{"formula": "La₄ScMg₃", "sg": "Cmmm", "xc": "GGA-PBE", "magnetic moment per atom [Bohr magnetons per atom]": 0.00}
{"formula": "RbAu₄", "sg": "Cmcm", "xc": "r²SCAN", "magnetic moment per atom [Bohr magnetons per atom]": 0.00}
{"formula": "YMgScSe₄", "sg": "Imma", "xc": "r²SCAN", "magnetic moment per atom [Bohr magnetons per atom]": 0.00}
{"formula": "KCr₅O₂N₄", "sg": "P3̄m1", "xc": "r²SCAN", "remark": "the magnetic order is undecided", "magnetic moment per atom [Bohr magnetons per atom]": 0.25}